When Nb2NiLaO7Cl in P4/mmm is calculated with AM05, the density of states within about 0.4 eV of the Fermi level is 0.392 states/eV per atom, the spin polarisation near the Fermi level is -41.95 % and the largest spin moment on one atom is 0.594 μB.
We ran r2SCAN on BaSbAs2 in C2/m (+2.25% shear strain between [010] and [100]) and found that its mean distance to the nearest neighbour is 2.719 Å, its shortest distance from Sb to its first shell of neighbours is 2.638 Å and its longest distance from Sb to its first shell of neighbours is 2.851 Å.